First-principles data

amorphous InGaZnO4, In atom (with a share of the trapped electrons; neighbours O at 2.13, 2.15, 2.21, 2.40 and 2.43 Å; nearest metal In at 2.84 Å; 3.62 Å from the defect) at interstitial H (charge -1; as a hydroxyl; nearest metals Zn at 2.4 Å, Zn at 2.5 Å, In at 2.6 Å, Zn at 3.0 Å and Ga at 3.4 Å); r²SCAN (remark: a learned potential made the glass; metals trap two of the electrons, and in HSE06 such forms are almost never as stable as charge +1); change in s-orbital occupation in the atomic sphere relative to the same atom in the defect-free structure 0.09